DFT results

Compound  Space group  Case  Functional  Remark  Result
Co2Al3  C2/m  -  EAM (force field)  -  K0 95 GPa
rhombohedral ordered Na₀.₅Li₀.₅TaO₃  #146  neutral antisite Li on the Na sublattice, 40-atom cell, μi = μi(pure element)  PBE  -  defect formation enthalpy ΔHf -0.25 eV
cubic AgCuNiAl  #216  neutral antisite Ag on the Cu sublattice, 32-atom cell, μi = μi(pure element)  rSCAN  doubtful: it includes the strain energy of another functional's geometry  defect formation enthalpy ΔHf 0.29 eV
NbC  -  (001) film, about 9 Å thick, with Hf for the outermost Nb  PBE  -  computed band-gap energy 0.00 eV
MgGeN2  P3m1  (11-20) surface, 6.4 Å film  PBEsol  -  surface energy per unit area 1.21 J m-2
cubic TiMo  #221  -  PBEsol  -  density of states within about 0.4 eV of the Fermi energy 1.445 states/eV per atom
rhombohedral PbSnGeTe₄  #160  2D sheet, 2 ML  rev-vdW-DF2  doubtful  E_vac − EF 5.43 eV
NaYBi  I4/mmm  -  PBEsol  -  length of lattice vector a 4.776 Å; c-axis length 16.64 Å; crystal density 5.617 g cm⁻³; average nearest-neighbor distance 3.203 Å; shortest interatomic distance 3.199 Å
MoSi2-type FeAl₂  #139  substitutional Zn impurity at the Al site, substitution level 1/18  PBEsol  -  energy of substitution 0.89 eV
1T-NbS2  P-3m1  neutral S interstitial, under +1% of biaxial strain in the (0001) plane, 27-atom cell, Nb-rich  r2SCAN+rVV10  doubtful: it includes the strain energy of another functional's geometry  defect formation enthalpy ΔHf 4.59 eV
tetragonal Sr₂AlTaO₆  #124  -  SevenNet-l3i5 (machine-learned potential)  -  c44 103.4 GPa; maximum zone-centre vibrational frequency of the computational cell 866.8 cm-1; VRH Poisson's ratio 0.262; polycrystalline longitudinal sound velocity 6.713 km/s; polycrystalline shear wave velocity 3.814 km/s; θD^el 547.2 K
chalcopyrite LiInTe₂  #122  neutral H interstitial defect, 32-atom cell, μi = μi(pure element)  r2SCAN+D3(BJ)-ATM  doubtful: it includes the strain energy of another functional's geometry  defect formation enthalpy ΔHf 2.05 eV
ordered BiBr₀.₅I₁.₅Cl  -  2D sheet  PBEsol  doubtful  electron affinity 4.10 eV
trigonal ordered Mg₀.₅Zn₀.₅O  #156  neutral F interstitial defect, 36-atom cell, μi = μi(pure element)  PBEsol  -  defect formation enthalpy ΔHf -0.48 eV
rhombohedral ordered Cd₀.₅Zn₀.₅Te (112̄0)  #160  6.8 Å thick layer  PBEsol  -  IP 5.32 eV
trigonal ordered MoS₁.₅Se₀.₅  #156  neutral antisite S on the Mo sublattice (next to 6 S), 24-atom cell, μi = μi(pure element)  PBE+D3(BJ)  -  defect formation enthalpy ΔHf 6.19 eV
orthorhombic ordered InP₀.₅As₀.₅  #31  -  PBEsol  -  ΔEf -0.19 eV/atom
In3Al2As5  Imm2  (100) surface, 8.4 Å film  PBEsol  -  average nearest-neighbor distance 2.514 Å; film thickness measured between the outermost atomic centers 7.118 Å; shortest interatomic distance 2.437 Å
monoclinic Pd₂Ni₃  #12  -  MEAM (force field)  -  polycrystalline shear modulus in the Voigt-Reuss-Hill approximation 64.55 GPa; Hill Young's modulus EH 173.7 GPa
cubic Cs₂PbSnCl₆  #225  -  MS2  doubtful: it includes the strain energy of another functional's geometry  ΔEf -1.57 eV/atom
cubic Ge (110)  #206  7.4 Å layer with hydrogen surface passivation  PBE  doubtful: it includes the strain energy of another functional's geometry  E_surf with the bulk solid and H₂ molecules as reference states 0.429 J m-2
monoclinic HfTaNbN₃  #11  -  PBEsol  -  length of lattice vector a 5.510 Å; unit-cell edge length b 3.091 Å; c-axis length 7.622 Å
trigonal NiCo₂SiGe (112̄0)  #156  3.8 Å thick layer  PBEsol  -  density of states within about 0.2 eV of the Fermi energy 1.047 states/eV per atom
orthorhombic CoNiB₂ (110)  #38  5.2 Å thick layer  PBEsol  -  average nearest-neighbor distance 1.920 Å; film thickness measured between the outermost atomic centers 4.028 Å; shortest interatomic distance 1.782 Å